DFT results

TiNi9Al2 (space group P4/mmm) by DFT-r2SCAN → shortest Ni–Al bond length 2.48 Å, distance between nearest nickel atoms 2.49 Å, shortest Ti–Ni bond length 2.51 Å
U₆Co (space group I4/mcm) by DFT-r2SCAN → mean Bader charge on uranium atoms 0.15 e, mean Bader charge on cobalt atoms -0.90 e
CsTlVCl₆ (space group C2) by r2SCAN+U+rVV10 → energy above the hull (EAH) 114 meV atom⁻¹, ρ 3.50 g/cm^3, formation energy with SOC -1.425 eV atom⁻¹
YSnSe (space group I4/mmm) by r2SCAN+rVV10 → interband part of Im ε(ω) at a photon energy of 0.5 eV 5.2, interband part of Im ε(ω) at a photon energy of 0.75 eV 7.6, interband part of Im ε(ω) at a photon energy of 1 eV 4.3, interband part of Im ε(ω) at a photon energy of 1.25 eV 5.3, interband part of Im ε(ω) at a photon energy of 1.5 eV 11, interband part of Im ε(ω) at a photon energy of 2 eV 4.5
La₂Pd₂Ga (space group P4/mbm) by DFT-r2SCAN → DOS(EF) 0.64 per eV per atom
Ni₂RhB (space group Cmcm) by DFT-r2SCAN → Ni-site Vzz -1.10 ×10²¹ V/m², η of the EFG at Ni 0.05, magnitude of e²qQ/h at the Ni site 4.30 MHz, highest zero-field quadrupole resonance frequency of the Ni nuclei 2.15 MHz, Rh-site Vzz -1.20 ×10²¹ V/m², η of the EFG at Rh 0.27
Hf₂N₂S (space group P3̄m1) by r2SCAN shifted to the HSE06 gap → calculated absorption threshold measured from the band-gap energy 1.64 eV, optical absorption edge at 10 μm⁻¹ (direct transitions only) 4.23 eV, linear absorption coefficient (direct transitions, 589 nm) 0.00 per μm, ideal PCE at 0.5 μm absorber thickness (direct transitions only) 0.8 %
C₇H₁₆ClNO₄ (space group P2₁) by r2SCAN+rVV10 shifted to the HSE06 gap → refractive index at 589 nm for light polarized along b 1.60, RI at 589 nm (42° from the c axis) 1.61, index of refraction at 40° to the a-axis for a wavelength of 589 nm 1.62
CaLa₂YCo (space group P4/mmm) by DFT-r2SCAN → optical dielectric constant (real part, 633 nm) -2.6, ε″(633 nm) 15
LaIrPN (space group P4/nmm) by DFT-r2SCAN → shear modulus of elasticity 102 GPa, Young's modulus 258 GPa, Poisson's ratio ν 0.27, ρ 9.83 g/cm^3, bulk modulus 185 GPa, AU 0.39
KGaCr2O8 (space group P-3) by r2SCAN + SOC → r2SCAN gap with SOC 2.76 eV
C₁₂H₁₀Cl₂HgN₂ (space group P1̄) by r2SCAN+rVV10 → E_form -0.1 eV atom⁻¹
infinite-layer SrFeO2 (space group P4/mmm) by r2SCAN+U → elastic stiffness constant C11 250 GPa, elastic stiffness constant C12 141 GPa, elastic stiffness constant C13 44.6 GPa, elastic stiffness constant C33 156 GPa, elastic stiffness constant C44 49.8 GPa, elastic stiffness constant C66 123 GPa
Nb2RhIr9 (space group P4/mmm) by DFT-r2SCAN → average Bader volume per Nb atom 10.9 Å^3, average Bader volume per Rh atom 13.0 Å^3, average Bader volume per Ir atom 15.6 Å^3
half-Heusler TiFeSb by DFT-r2SCAN (remark: metallic, and in good metals electrons carry most of the heat) → ratio of bulk modulus to shear modulus 1.57, speed of sound (longitudinal) 5.20 km s⁻¹, S-wave velocity VS 3.05 km s⁻¹, Debye velocity 3.39 km s⁻¹, T_Debye 385 K, amorphous limit of the lattice thermal conductivity 0.92 W/m-K
Cr₂CoGe (space group F4̄3m) by DFT-r2SCAN → elastic stiffness constant C11 167 GPa, elastic stiffness constant C12 113 GPa, elastic stiffness constant C44 103 GPa